Crystal	Symmetry	System	Functional	Remark	Result
In4Co	Ibam	-	DFT-PBEsol	doubtful	mean density of states in a window of roughly ±0.2 eV centred on EF 0.479 states/eV per atom
Cd3HgS4	R3m	+3% isotropic strain within the (11-20) plane	AM05	-	strain energy per atom 13.34 meV atom⁻¹; average of the two in-plane principal stresses (tension taken as positive) 2.857 GPa
CoFePdPt	Pmmm	-	DFT-PBEsol	doubtful	E_MCA (positive: easy axis, negative: easy plane) 0.366 meV atom⁻¹; MAE per unit volume (positive for easy-axis anisotropy) 4.493 MJ/m³
Rh3Ta	P63/mmc	-	TM	-	mean density of states in a window of roughly ±0.2 eV centred on EF 0.661 states/eV per atom
Mo2ReS4Se2	Cm	-0.75% biaxial strain in the (001) plane	r²SCAN+D3(BJ)	-	unit cell dimension a 12.49 Å; lattice parameter b 3.214 Å; unit-cell edge length c 9.668 Å; density ρ 6.605 g/cc; mean NN distance 2.413 Å; min. Se–1NN distance 2.528 Å
Ti5Mo3C2N2	C2	+6.75% shear strain between [100] and [010]	optPBE-vdW	-	mean density of states in a window of roughly ±0.4 eV centred on EF 0.654 states/eV per atom; strain energy per atom 16.04 meV atom⁻¹; σ_shear 6.112 GPa
N (nitrogen)	Immm	pressurized to 1.5 GPa	HSE06+D3	doubtful	hole effective mass mh* harmonically averaged over directions 4.224 m0
MgMn4Se2Te3	I-4m2	(100)-layered antiferromagnetic order	DFT-PBEsol	-	max. atomic spin moment ms 4.123 Bohr magnetons; energy referenced to the solution from a ferromagnetic initial guess -206.0 meV per Mn atom
C32H34N2O2Se2	P-1	-	r²SCAN+rVV10	-	average volume per atom 8.9 Å3/atom
BiOS2Sc	P4/nmm	-	DFT-PBEsol	-	ΔEf -1.45 eV/atom
BaCrO6SnSr	F-43m	+3% isotropic strain within the (001) plane	DFT-r2SCAN	-	mean density of states in a window of roughly ±0.2 eV centred on EF 0.398 states/eV per atom; spin polarization near EF 100 %; max. atomic spin moment ms 2.122 Bohr magnetons; strain energy per atom 18.09 meV atom⁻¹; average of the two in-plane principal stresses (tension taken as positive) 8.083 GPa
BaGeMg4Si2	P4/mmm	-	HSEsol	-	theoretical band-gap energy 0.00 eV